Simulation summary

Within GGA-PBE, Na2NbNO6 (space group R32) (at 5 GPa) is found to have a computed min. direct gap of 1.904 eV.
Within MACE-MPA-0 (machine-learned potential), TaCuAl2 (space group I-4m2) is found to have a lowest optical phonon frequency at Γ (imaginary shown as negative) of 110.0 1/cm.
SrO (space group P4/nmm) was studied in rev-vdW-DF2 (remark: doubtful), where its mh* (harmonic average over directions) equals 1.478 m₀.
LN-type ZnTiO3 was studied in GGA-PBE (remark: doubtful: it includes the strain energy of another functional's geometry), where its formation energy equals -2.34 eV per atom. When ZnTiO3 (R-3) is measured, the formation enthalpy is -309.1 kcal/mol (298 K).